1. LaIrSbO6 (space group P312): r2SCAN shifted to the HSE06 gap refractive index at 589 nm (E ⊥ c) 2.40, refractive index at 589 nm for light polarized along c 1.99
2. ZnMn3O10 (space group P-1): r2SCAN+U+rVV10 shifted to the HSE06 gap refractive index at 589 nm normal to the ab plane 1.88, principal refractive index at 589 nm (45° from a) 2.21, 589 nm refractive index along an indicatrix axis inclined at 15° to b 2.27
3. Ba3TiMo2O9 (space group C2): r2SCAN+U shifted to the HSE06 gap principal refractive index at 589 nm (39° from a) 1.08, index of refraction for b-polarized light (589 nm) 2.19, RI at 589 nm (38° from the c axis) 2.29
4. Cs3Cr2Br9 (space group P6_3/mmc): r2SCAN+U+rVV10 shifted to the HSE06 gap refractive index at 589 nm (E ⊥ c) 2.00, refractive index at 589 nm for light polarized along c 2.02